Simulation summary

[rVV10] monoclinic C10H22Cl4Se2Sn (C2/c), at 2 GPa (remark: doubtful): hole mass (harmonic mean over directions) = 4.444 m_e
[HSE06] tetragonal RbMgSb (P4/nmm): energy of formation = -0.67 eV per atom
[HSEsol] monoclinic Fe5Co2Ni5 (C2/m), sheared by +2.25% between the [010] and [001] axes: net moment = 1.88 μB per atom
[r²SCAN] monoclinic Sr2RuCuZn6 (C2/m), biaxially strained by +2% in the (001) plane: lattice constant a = 11.34 Å, lattice constant b = 6.571 Å, lattice constant c = 6.745 Å, density = 5.832 g/cm³, mean distance to the nearest neighbour = 2.565 Å, shortest distance from Sr to its first shell of neighbours = 3.336 Å
[LDA] orthorhombic SrCa3Ir2Ag2N2 (Pmma) (remark: doubtful: it includes the strain energy of another functional's geometry): energy relative to the Fmmm order = -6.093 meV/atom
[r²SCAN] tetragonal Ba5Sb2OSe (P4/mmm): onset of strong absorption (10 per μm) = 1.800 eV, reflectance at 589 nm = 29.91 %, refractive index at 589 nm = 3.185, extinction coefficient at 589 nm = 0.815, refractive index at 193 nm = 1.322, extinction coefficient at 193 nm = 1.727
[r²SCAN] orthorhombic Y2TaN3O (Immm): density = 7.296 g/cm³, mean distance to the nearest neighbour = 2.062 Å, lattice constant a = 3.884 Å, lattice constant b = 3.984 Å, lattice constant c = 12.26 Å, mean distance from the Y site to its first shell of neighbours = 2.188 Å
[SG4] monoclinic Y4SeTe5 (C2/m), biaxially strained by -1.2% in the (010) plane: calculated band gap = 0.00 eV
[r2SCAN+rVV10] monoclinic Hf5PbSe8 (C2/m): volume = 23.1 Å³ per atom
[r²SCAN] orthorhombic Cd3In2Al (Cmmm), biaxially strained by -2.4% in the (001) plane: lattice constant a = 5.112 Å, lattice constant b = 17.12 Å, lattice constant c = 3.111 Å, density = 7.240 g/cm³, mean distance to the nearest neighbour = 2.956 Å, shortest distance from In to its first shell of neighbours = 3.111 Å
[MS0] wurtzite magnesium telluride, uniaxially strained by -1.5% along [11-20]: calculated band gap = 3.25 eV [experimental value: unstrained MgTe (β, wurtzite, P63mc): band gap = 3.49 eV (direct)]
[HSE06+BSE] trigonal La3Y2LuO9 (P3m1), biaxially strained by -1.5% in the (10-10) plane: refractive index at 589 nm with excitons = 2.159
[HSE06] cubic Ir2HgGa (Fm-3m): volume = 15.6 Å³ per atom
[r²SCAN] orthorhombic BaCoO2 (Cmme), (010) biaxial strain, ε_∥ = +1.5%, ε_⊥ = 0: calculated band gap = 0.55 eV
[HSE06] orthorhombic InGa3PSb3 (Amm2), (100) biaxial strain, ε_∥ = +3%, ε_⊥ = 0: calculated smallest direct gap = 0.155 eV
[HSE06] monoclinic barium bismuthate (C2/m): calculated band gap = 0.89 eV
[PBEsol] cubic TaVW2 (Fm-3m): density of states within about 0.2 eV of the Fermi level = 0.769 states/eV per atom, mean Fermi velocity = 6.061 10⁵ m/s, shear modulus (Hill average) = 69.28 GPa, Young's modulus (Hill average) = 191.0 GPa, elastic constant C11 = 383.0 GPa, elastic constant C12 = 200.8 GPa
[N12] Cs2I3BrF2 (I4mm): volume = 38.7 Å³ per atom
[B3PW91] trigonal In2Al4As5Sb (P3m1), at 4 GPa: calculated band gap = 1.75 eV
[HSE06] orthorhombic AgAuIn4 (Ama2) (remark: doubtful: it includes the strain energy of another functional's geometry): energy of formation = -0.07 eV per atom
[OFR2] rhombohedral Rh2Cu3 (R-3m): density of states within about 0.2 eV of the Fermi level = 0.854 states/eV per atom
[PBEsol] monoclinic Sr2CrNbO6 (C2/m), alternating spin-up and spin-down (110) planes: density = 5.760 g/cm³, mean distance to the nearest neighbour = 2.083 Å
[PBEsol] Fe2As2N3Br3 (P1): net moment = 0.00 μB per atom
[rVV10] trigonal HfPt2S3Se3 (P3m1): energy of formation = -0.70 eV per atom